{"compound": "a single N adatom on Mo(100)", "method": "PBEsol", "remark": "probably depends on the cell's size", "adatom–Mo bond length (shortest) at the lowest-barrier diffusion transition state [Å]": 1.87, "height h at the TS of the most favorable hop, above the top atom of the clean surface [Å]": 1.21, "Bader charge at the transition state for the most favourable hop [e]": -1.09, "adatom local spin magnetic moment, magnitude, by Hirshfeld analysis at the saddle of the minimum-barrier hop [μB]": 0.00}